Formula, Symmetry, Case, Theory, Remark, Result
"P21/c Hf₀.₅Zr₀.₅O₂ co-doped with 3.12% La and 3.12% Gd on the cation sublattice, charge-compensated by vacancies on 1.56% of O sites", -, "stress-free, Hf₁₅Zr₁₅LaGdO₆₃ SQS supercell, one configuration", HSE, not checked against measurements; 4f levels left out, theoretical band gap (counting any defect levels) 5.2 eV
gas-phase dissociative ionization e⁻ + SnMe(NH2) → Sn(NH2) + CH3⁺ + 2 e⁻, -, -, B2GP-PLYP-D3(BJ)//ωB97X-D3(BJ), not checked against measurements, thermochemical threshold energy at 0 K 12.19 eV
gaseous MoO2Cl(NH2)⁺, -, "doublet, cation of: amidochlorodioxomolybdenum", ωB97X-D3(BJ), -, zero-point energy 0.876 eV; lowest harmonic wavenumber 19 cm-1; highest harmonic wavenumber 3525 cm-1
ZnTe, F-43m, Cr on Zn's site, r2SCAN+rVV10 with HSE06 band edges, this method missed its lab check on levels, zero phonon line (hole capture at charge -1) 1.26 eV; relaxation energy (hole capture at charge -1) 0.12 eV; emission width at 300 K (hole capture at charge -1) 0.18 eV
pair of neutral Ar and Pt atoms in vacuum, -, lowest unrestricted SCF solution located, scalar-relativistic r2SCAN, -, expectation value of S² (0.7 Å apart) 0.00; expectation value of S² (0.8 Å apart) 0.00; expectation value of S² (0.9 Å apart) 0.00; expectation value of S² (1 Å apart) 0.00; expectation value of S² (1.1 Å apart) 0.00; expectation value of S² (1.2 Å apart) 0.00
outward diffusion of H at the Al/Rh-terminated RhAl(110) surface, -, "the most weakly bound atom of an adsorbed layer of 10.6 H atoms/nm² (8 per cell), with the others left on the surface, from its most stable site up to 2.15 Å deep to that on the surface", RPBE on rescaled rev-vdW-DF2 geometries, not checked against measurements, overall barrier (without zero-point energy) 0.04 eV
dissociation of adsorbed CH₃CCH₂ into adsorbed CH₂CCH₂ and H on the Ni/Si-terminated NiSi(111) surface, -, -, rev-vdW-DF2, -, C-H distance in the transition state (breaking bond) 1.47 Å; magnitude of the transition state's imaginary frequency (rigid slab) 845 cm-1; net Bader charge on the adsorbate in the transition state -1.41 e; zero-point correction to the forward barrier -0.17 eV
"MeSH adsorbed on Ru(0001), with a quarter layer of O in hcp hollows (2×2)", -, 0.99 intact molecules per nm², r2SCAN+rVV10, -, deformation energy of the surface 0.05 eV; deformation energy of the adsorbate 0.02 eV; interaction energy of the deformed adsorbate and surface -1.72 eV; nonlocal dispersion term of the adsorption energy -0.35 eV; zero-point energy change on adsorption 0.06 eV; highest harmonic wavenumber of the adsorbate 3162 cm-1